Simulation summary

Formula  Case  Functional  Remark  Result
4H-silicon carbide  sulfur–gallium complex (S_C–Ga_Si), 4H polytype, charge 0, spin 1/2, on the hexagonal site of C and the hexagonal site of Si, about C1 symmetry  DFT-HSE06  may not be the lowest state of this charge; the cell is far too small for this state; sensitive to the k-mesh  net spin on all the C atoms 0.24 electrons; net spin on all the Ga atoms 0.00 electrons; net spin on all the S atoms 0.03 electrons; net spin on all the Si atoms 0.73 electrons
diamond (carbon)  rhenium at a substitutional site (Re_C), charge 0, spin 1/2, about D2d symmetry  r2SCAN on HSE06 geometries  -  net spin on all the C atoms 0.30 electrons; net spin on all the Re atoms 0.70 electrons
monoclinic hafnium oxide  yttrium–carbon complex (Y_Hf–C_O), charge 0, spin 1/2, on the O site with 3 Hf at a mean 2.08 Å, about C1 symmetry  PBEsol on HSE06 geometries  -  net spin on all the C atoms 0.66 electrons; net spin on all the Hf atoms 0.09 electrons; net spin on all the O atoms 0.24 electrons; net spin on all the Y atoms 0.00 electrons